DFT results

Formula; Space group; Method; Density of states within about 0.2 eV of the Fermi level [states/eV per atom]
Mn₂Fe₂Co; #166; DFT (PBEsol); 1.491